Calculated properties

A surface Zr atom (bonded to 7 O, and to O of the adsorbate; 1.7 Å below the adsorbate-free surface's top heavy atom) beside intact adsorbed Si(OEt)4 on hydroxylated (-111) face of monoclinic-phase ZrO2 bearing 4.5 bridging OH groups per square nanometer (surface coverage 0.75 nm⁻²) was studied in r2SCAN on r2SCAN+rVV10 geometries (remark: a bond of the surface opens), where its ground-state Bader charge of Zr equals 2.65 e and its Zr Bader charge (core-hole state, incl. hole charge) equals 2.70 e.